According to GGA-PBEsol, GaAlAsN (P3m1, trigonal) has a volume per atom of 16.5 A^3/atom.

According to r²SCAN, Zn2La2CuAgP4 (Cm, monoclinic) has a frequency of the lowest Γ-point optical mode (negative values denote imaginary frequencies) of 70.95 cm⁻¹.

According to r²SCAN, Cd5Sn3Se8 (R-3m, rhombohedral) (+3% biaxial strain parallel to (0001)) has a volume per atom of 25.3 A^3/atom.

At the WC level, Y2AgAl7 (P-4m2) shows a DOS within ~0.2 eV of EF of 0.385 states/eV per atom.

According to HSE03, Cu2SnS2Se (Cmc21, orthorhombic) has a computed lowest direct bandgap of 0.443 eV.

At the r²SCAN level, Ba2Ag5SbSe5S (Cm) shows a density of 6.323 g/cm^3, an avg. NN distance rNN of 2.748 Å, a unit-cell parameter a of 14.15 Å, a lattice constant b of 4.351 Å, a unit cell dimension c of 11.66 Å and a lattice parameter β (conventional cell) of 94.64 deg.

According to HSE, MgAuGa (F-43m, cubic) has a DOS within ~0.4 eV of EF of 0.333 states/eV per atom.

At the HSEsol level, Ba2Cu2In (Immm, orthorhombic) (at the lattice parameters of Ba2Ag2In) shows a DOS within ~0.2 eV of EF of 0.612 states/eV per atom.

According to GGA-PBEsol, germanium diselenide (I4/mcm, tetragonal) (at the lattice parameters of PbSe2) has a DOS within ~0.2 eV of EF of 0.118 states/eV per atom.

At the vdW-DF2 level, CaMg2Ag2 (I4/mmm, tetragonal) shows a volume per atom of 24.6 A^3/atom.

At the LDA level, Al2PAs (P3m1) (+3% uniaxial strain along [0001], other dimensions held) shows an E_strain of 9.446 meV per atom and a σ (uniaxial, tension positive) of 4.722 GPa.

According to GGA-PBEsol, MgCd2Se3 (Cmc21) (+2% biaxial strain in the (001) plane, other dimensions held) (remark: without LO-TO splitting) has a highest optical phonon frequency at Γ of 257 cm⁻¹.